α-gallium nitride, nearest-neighbor Fe(Ga)–V(N) pair, charge +2, spin 2, about Cs symmetry, nucleus: Ga with 4 N at 1.92 to 1.95 Å, 3.24 Å from the atom with the most spin by DD-PBE0 on HSE06 geometries (remark: the isotropic part lacks core polarization) => isotropic ⁶⁹Ga hyperfine coupling a 15.9 MHz, axial ⁶⁹Ga hyperfine coupling b (A∥ = a + 2b) 1.35 MHz
beta-gallium(III) oxide in C2/m, point defect Zn(Ga), charge 0, spin 1/2, on the Ga site with 4 O at a mean 1.84 Å, about Cs symmetry, nucleus: Ga with 6 O at 1.93 to 2.14 Å, 4.7 Å from the atom with the most spin, mean of 2 alike by HSE06 (remark: the isotropic part lacks core polarization) => isotropic ⁶⁹Ga hyperfine coupling a -3.62 MHz, axial ⁶⁹Ga hyperfine coupling b (A∥ = a + 2b) 0.31 MHz
zinc-blende gallium arsenide in F-43m, point defect V(Ga), charge -2, spin 1/2, about C3v symmetry, nucleus: Ga with 4 As at 2.45 to 2.48 Å, 2.45 Å from the atom with the most spin, mean of 3 alike by r²SCAN on HSE06 geometries (remark: sensitive to the k-mesh; the isotropic part lacks core polarization; in a test radical the isotropic part was over 25% off the all-electron value) => isotropic ⁶⁹Ga hyperfine coupling a -27.3 MHz, axial ⁶⁹Ga hyperfine coupling b (A∥ = a + 2b) 4.00 MHz
IGZO in P2/m, nearest-neighbor Mg(Zn)–O(i) pair, Ga and Zn ordered in rows, charge +1, spin 1/2, about Cs symmetry, nucleus: Ga with 5 O at 1.86 to 2.21 Å, 3.57 Å from the atom with the most spin, mean of 2 alike by HSE06 (remark: the isotropic part lacks core polarization) => isotropic ⁶⁹Ga hyperfine coupling a -4.40 MHz, axial ⁶⁹Ga hyperfine coupling b (A∥ = a + 2b) 0.32 MHz
3C-gallium phosphide, point defect O(P), charge 0, spin 1/2, about C3v symmetry, nucleus: Ga with 4 P at 2.36 Å, 3.87 Å from the atom with the most spin, mean of 3 alike by HSE06 (remark: the isotropic part lacks core polarization) => isotropic ⁶⁹Ga hyperfine coupling a 114 MHz, axial ⁶⁹Ga hyperfine coupling b (A∥ = a + 2b) 5.22 MHz